Computed values

crystal & symmetry & case & functional & result \\
\hline
In5AlP4Sb2 & P3m1 & on the lattice of In5AlAs4Sb2 & PET-OMAD-S (machine-learned potential) & elastic constant C44 22.05 GPa; Poisson's ratio (Hill average) 0.250; longitudinal speed of sound in a polycrystal 3.950 km/s; transverse speed of sound in a polycrystal 2.281 km/s; elastic Debye temperature 244.4 K \\
tetragonal BaFScTe₂ & P4/mmm & - & PET-MAD-S 1.6 (machine-learned potential) & elastic constant C44 26.42 GPa; Poisson's ratio (Hill average) 0.239; longitudinal speed of sound in a polycrystal 4.301 km/s; transverse speed of sound in a polycrystal 2.518 km/s; elastic Debye temperature 271.8 K \\
tetragonal Co₄Fe₃Ni₅ & P4/mmm & - & EAM (force field) & elastic constant C44 108.1 GPa; Poisson's ratio (Hill average) 0.330; longitudinal speed of sound in a polycrystal 5.296 km/s; transverse speed of sound in a polycrystal 2.667 km/s; elastic Debye temperature 398.4 K \\
rhombohedral AlGa₂In₄P₇ & R3m & - & PET-MAD-S 1.6 (machine-learned potential) & elastic constant C44 33.10 GPa; Poisson's ratio (Hill average) 0.275; Vickers hardness (empirical estimate) 5.565 GPa; longitudinal speed of sound in a polycrystal 5.273 km/s; transverse speed of sound in a polycrystal 2.936 km/s; elastic Debye temperature 340.4 K \\
tetragonal Al₄Fe₃Ru & P4/mmm & - & PET-OMat-S (machine-learned potential) & elastic constant C44 120.7 GPa; Poisson's ratio (Hill average) 0.303; longitudinal speed of sound in a polycrystal 6.475 km/s; transverse speed of sound in a polycrystal 3.445 km/s; elastic Debye temperature 495.4 K \\
tetragonal AlBaLaO₄ & I4mm & - & PET-OMat-S (machine-learned potential) & elastic constant C44 70.24 GPa; Poisson's ratio (Hill average) 0.273; longitudinal speed of sound in a polycrystal 5.989 km/s; transverse speed of sound in a polycrystal 3.348 km/s; elastic Debye temperature 461.3 K \\
trigonal GaInO₆W & P3̄1c & - & PET-MAD-S 1.6 (machine-learned potential) & elastic constant C44 64.14 GPa; Poisson's ratio (Hill average) 0.319; longitudinal speed of sound in a polycrystal 6.031 km/s; transverse speed of sound in a polycrystal 3.111 km/s; elastic Debye temperature 461.2 K \\
tetragonal BaHSe₂Y & P4/mmm & - & PET-MAD-S 1.6+D3(BJ) (machine-learned potential) & elastic constant C44 19.44 GPa; Poisson's ratio (Hill average) 0.237; longitudinal speed of sound in a polycrystal 4.374 km/s; transverse speed of sound in a polycrystal 2.567 km/s; elastic Debye temperature 285.6 K \\
hexagonal P₂SrTl₂ & P6₃/mmc & - & PBEsol & elastic constant C44 25.86 GPa; Poisson's ratio (Hill average) 0.248; longitudinal speed of sound in a polycrystal 3.550 km/s; transverse speed of sound in a polycrystal 2.056 km/s; elastic Debye temperature 226.2 K \\
RbLiHgTe2 & I-4m2 & on the lattice of CsLiHgTe2 & PET-MAD-S 1.6 (machine-learned potential) & elastic constant C44 4.82 GPa; Poisson's ratio (Hill average) 0.274; longitudinal speed of sound in a polycrystal 2.206 km/s; transverse speed of sound in a polycrystal 1.231 km/s; elastic Debye temperature 125.7 K \\
cubic PdRuSb & F4̄3m & - & PBEsol & elastic constant C44 55.43 GPa; Poisson's ratio (Hill average) 0.355; longitudinal speed of sound in a polycrystal 4.883 km/s; transverse speed of sound in a polycrystal 2.317 km/s; elastic Debye temperature 295.2 K \\
rhombohedral CoMn₃Sn₂V₂ & R3m & - & PBEsol & elastic constant C44 95.35 GPa; Poisson's ratio (Hill average) 0.307; longitudinal speed of sound in a polycrystal 6.211 km/s; transverse speed of sound in a polycrystal 3.279 km/s; elastic Debye temperature 464.7 K \\
MgCu2Zn3O6 & P31m & - & MACE-MPA-0 (machine-learned potential) & elastic constant C44 22.68 GPa; Poisson's ratio (Hill average) 0.403; longitudinal speed of sound in a polycrystal 5.580 km/s; transverse speed of sound in a polycrystal 2.245 km/s; elastic Debye temperature 328.8 K \\
trigonal Co₂IrSi₅Ti & P3m1 & - & PET-OMat-S (machine-learned potential) & elastic constant C44 61.30 GPa; Poisson's ratio (Hill average) 0.363; longitudinal speed of sound in a polycrystal 6.048 km/s; transverse speed of sound in a polycrystal 2.802 km/s; elastic Debye temperature 387.4 K \\
HgCd4Se2Te3 & R3m & - & Stillinger-Weber (force field) & elastic constant C44 19.69 GPa; Poisson's ratio (Hill average) 0.298; longitudinal speed of sound in a polycrystal 3.458 km/s; transverse speed of sound in a polycrystal 1.856 km/s; elastic Debye temperature 195.7 K \\
tetragonal CoHf₅Os₄ & P4/mmm & - & MACE-MPA-0 (machine-learned potential) & elastic constant C44 92.76 GPa; Poisson's ratio (Hill average) 0.299; longitudinal speed of sound in a polycrystal 4.502 km/s; transverse speed of sound in a polycrystal 2.410 km/s; elastic Debye temperature 312.1 K \\
tetragonal Cu₅Pt₃ & P4mm & - & EAM (force field) & elastic constant C44 80.63 GPa; Poisson's ratio (Hill average) 0.357; longitudinal speed of sound in a polycrystal 3.860 km/s; transverse speed of sound in a polycrystal 1.817 km/s; elastic Debye temperature 262.2 K \\
Y3P2Bi & P-3m1 & - & PET-OMat-S (machine-learned potential) & elastic constant C44 48.43 GPa; Poisson's ratio (Hill average) 0.305; longitudinal speed of sound in a polycrystal 4.385 km/s; transverse speed of sound in a polycrystal 2.321 km/s; elastic Debye temperature 262.9 K \\
ZrNiSi & P63mc & - & PET-OMat-S (machine-learned potential) & elastic constant C44 110.5 GPa; Poisson's ratio (Hill average) 0.248; longitudinal speed of sound in a polycrystal 6.503 km/s; transverse speed of sound in a polycrystal 3.764 km/s; elastic Debye temperature 500.5 K \\
CaIn2Pb & P4/mmm & - & PET-MAD-S 1.6 (machine-learned potential) & elastic constant C44 19.34 GPa; Poisson's ratio (Hill average) 0.310; longitudinal speed of sound in a polycrystal 2.933 km/s; transverse speed of sound in a polycrystal 1.539 km/s; elastic Debye temperature 170.6 K \\
tetragonal Pd₇Ta & I4/mmm & - & EAM (force field) & elastic constant C44 70.96 GPa; Poisson's ratio (Hill average) 0.418; longitudinal speed of sound in a polycrystal 4.136 km/s; transverse speed of sound in a polycrystal 1.549 km/s; elastic Debye temperature 211.4 K \\
tetragonal Ag₄Ca₂Ga₃Mg & P4̄m2 & - & PET-MAD-S 1.6 (machine-learned potential) & elastic constant C44 26.14 GPa; Poisson's ratio (Hill average) 0.397 \\
tetragonal AuMgZr & P4/nmm & - & EAM (force field) & elastic constant C44 46.49 GPa; Poisson's ratio (Hill average) 0.391; longitudinal speed of sound in a polycrystal 3.402 km/s; transverse speed of sound in a polycrystal 1.441 km/s; elastic Debye temperature 175.2 K \\
tetragonal Co₂PdPt₄ & I4mm & - & EAM (force field) & elastic constant C44 92.74 GPa; Poisson's ratio (Hill average) 0.375; longitudinal speed of sound in a polycrystal 4.438 km/s; transverse speed of sound in a polycrystal 1.986 km/s; elastic Debye temperature 278.1 K \\